First-principles data

1. Fe2 Mn1 Ru1 (space group I4/mmm, tetragonal): DFT (r2SCAN) mean interband ε2 from 800 to 2500 nm 40
2. Pd4 Ti3 Zn2 (space group C2/m, monoclinic): DFT (r2SCAN) mean interband ε2 from 800 to 2500 nm 38
3. Ca2MgGa3 (space group Cm): DFT (r2SCAN) mean interband ε2 from 800 to 2500 nm 22
4. Ca2Cu6As5 (space group I4/mmm): DFT (r2SCAN) mean interband ε2 from 800 to 2500 nm 17
5. Mn4InGeC2 (space group P-6m2): DFT (r2SCAN) mean interband ε2 from 800 to 2500 nm 31
6. NbRh6Ga5 (space group Immm): DFT (r2SCAN) mean interband ε2 from 800 to 2500 nm 27
7. Ru2 Zn1 Zr3 (space group P4/mmm, tetragonal): DFT (r2SCAN) mean interband ε2 from 800 to 2500 nm 39
8. Fe5 Ti4 Zr1 (space group P4/mmm, tetragonal): DFT (r2SCAN) mean interband ε2 from 800 to 2500 nm 31